Calculated properties

The (0001) surface of MoBS3 [P-3m1] was studied in r²SCAN+rVV10, where its surface formation energy equals 0.13 J/m².
rhombohedral Li2GeTeO6 [R3] was studied in DFT (r2SCAN), where its net magnetic moment μ equals 0.00 Bohr magnetons per atom.